Compound	Space group	System	Theory	Remark	Result
K2LiAgSe2	P-4m2	-	DFT (r2SCAN)	-	elastic Debye temperature 223.5 K
Ge5Te6	C2/m	(110) surface, 17.5 Å film	DFT (LDA)	doubtful: it includes the strain energy of another functional's geometry	surface energy 0.41 J/m²